Computed values

Compound  Space group  Method  Result
As2 Cs1 Ru2  I4/mmm, no. 139  r2SCAN meta-GGA  states at the Fermi level per eV per atom of its element (Ru 4d) 1.03; states at the Fermi level per eV per atom of its element (As 4s) 0.029; states at the Fermi level per eV per atom of its element (As 4p) 0.25
Ag1 Au2 Zn8  Immm, no. 71  r2SCAN meta-GGA  states at the Fermi level per eV per atom of its element (Ag 4d) 0.032; states at the Fermi level per eV per atom of its element (Au 5d) 0.038; states at the Fermi level per eV per atom of its element (Zn 3d) 0.004